{"formula": "trigonal CdHgSe2", "sg": "P3m1", "case": "+0.75% [1-100] uniaxial strain", "xc": "PET-OMat-S (machine-learned potential)", "lowest optical phonon at the zone centre (negative if imaginary) [cm⁻¹]": 28.24}